Computed values

## gaseous GaMe3(CO), name: carbonyltrimethylgallium
G0W0@ωB97X-D3(BJ)//ωB97X-D3(BJ) results
remark: not checked against measurements
BE of occupied level 8 (levels counted from the highest, degeneracies grouped): 21.4 eV
BE of occupied level 9 (levels counted from the highest, degeneracies grouped): 21.9 eV
BE of occupied level 10 (levels counted from the highest, degeneracies grouped): 25.0 eV
BE of occupied level 11 (levels counted from the highest, degeneracies grouped): 36.6 eV

## gaseous Sn(hmds)(OH), name: (bis(trimethylsilyl)amido)(hydroxo)tin
G0W0@ωB97X-D3(BJ)//ωB97X-D3(BJ) results
remark: not checked against measurements
BE of occupied level 8 (levels counted from the highest, degeneracies grouped): 12.0 eV
BE of occupied level 9 (levels counted from the highest, degeneracies grouped): 13.3 eV
BE of occupied level 10 (levels counted from the highest, degeneracies grouped): 13.6 eV
BE of occupied level 11 (levels counted from the highest, degeneracies grouped): 14.1 eV
BE of occupied level 12 (levels counted from the highest, degeneracies grouped): 14.5 eV
BE of occupied level 13 (levels counted from the highest, degeneracies grouped): 15.1 eV